First-principles data

Q: What does r2SCAN give for scandium orthotantalate (C2/m)?
A: The lowest optical phonon at the zone centre (negative if imaginary) is 71.21 cm⁻¹, the mean electronic relative permittivity is 4.054 and the long-wavelength refractive index (mean over directions) is 2.014.

Q: What does PBEsol give for CuAl2Se4 (I-42m)?
A: The lowest optical phonon at the zone centre (negative if imaginary) is 79.32 cm⁻¹, the resistivity from phonons at 300 K (in the basal plane) is 35.09 μΩ cm, the resistivity from phonons at 300 K (along c) is 129.0 μΩ cm, the electron-phonon coupling constant λ is 0.259 and the electrons' mean free path at 300 K is 5.245 nm.

Q: What does PET-MAD-S 1.6 (machine-learned potential) give for Na3HgF6 (R3) (P = 16 GPa)?
A: The lowest optical phonon at the zone centre (negative if imaginary) is 97.25 cm⁻¹.

Task: estimate the PBEsol result for NiCuAl2 (P-6m2).
Answer: lowest optical phonon at the zone centre (negative if imaginary) 116.4 cm⁻¹, resistivity from phonons at 300 K (in the basal plane) 11.43 μΩ cm, resistivity from phonons at 300 K (along c) 5.290 μΩ cm, electron-phonon coupling constant λ 0.269 and electrons' mean free path at 300 K 14.52 nm

Q: What does MACE-MPA-0 (machine-learned potential) give for TaW2Mo2C5 (P3m1)?
A: The lowest optical phonon at the zone centre (negative if imaginary) is 65.88 cm⁻¹.

Task: estimate the PBEsol result for Cu2ZnSiSe2Te2 (Fmm2) (uniaxial strain ∥ [001]: -2%).
Answer: lowest optical phonon at the zone centre (negative if imaginary) 49.36 cm⁻¹

Q: What does r2SCAN give for Cd3BeS2Se2 (R3m)?
A: The lowest optical phonon at the zone centre (negative if imaginary) is 27.33 cm⁻¹.

Q: What does r2SCAN give for magnesium telluride (P42/mnm)?
A: The lowest optical phonon at the zone centre (negative if imaginary) is 15.15 cm⁻¹, the mean lattice thermal conductivity at 300 K is 5.709 W/(m K), the lattice thermal conductivity across the c axis at 300 K is 5.202 W/(m K), the lattice thermal conductivity along the c axis at 300 K is 6.723 W/(m K) and the mean lattice thermal conductivity at 300 K with a single isotope of each element is 5.889 W/(m K).

Task: estimate the PBEsol result for NiAs-type titanium(II) selenide (P63/mmc) (biaxially strained by -2% in the (11-20) plane).
Answer: lowest optical phonon at the zone centre (negative if imaginary) 181.3 cm⁻¹

Q: What does optPBE-vdW give for CaSn2 (P-3m1) (uniaxial strain ∥ [11-20]: +4.5%)?
A: The lowest optical phonon at the zone centre (negative if imaginary) is 123.5 cm⁻¹.

Task: estimate the CHGNet 0.3.0 (machine-learned potential) result for CrB-type scandium monosilicide (Cmcm).
Answer: lowest optical phonon at the zone centre (negative if imaginary) 79.39 cm⁻¹

Q: What does PBEsol give for BaSrCdAs2 (Cmc21) (biaxially strained by -1% in the (001) plane)?
A: The lowest optical phonon at the zone centre (negative if imaginary) is 61.61 cm⁻¹.

Task: estimate the r2SCAN result for ScBi2SbS6 (P1) (uniaxial strain ∥ [001]: -2.4%).
Answer: lowest optical phonon at the zone centre (negative if imaginary) 36.07 cm⁻¹, mean electronic relative permittivity 9.144 and long-wavelength refractive index (mean over directions) 3.024

Task: estimate the rVV10 result for YClBr2 (C2/m) (biaxially strained by +2.25% in the (001) plane).
Answer: lowest optical phonon at the zone centre (negative if imaginary) 37.75 cm⁻¹

Q: What does MACE-MPA-0 (machine-learned potential) give for ordered In1.5Al0.5Te3 (R3)?
A: The lowest optical phonon at the zone centre (negative if imaginary) is 19.98 cm⁻¹.

Task: estimate the r2SCAN result for TiNb4 (C2/m).
Answer: lowest optical phonon at the zone centre (negative if imaginary) 86.83 cm⁻¹